Calculations on monoclinic gallium(II) telluride (+1.5% uniaxial strain along [010]) with rVV10 yield a calculated band gap of 0.33 eV. When unstrained GaTe (C2/m) is measured, the band gap is 1.66 eV (298 K).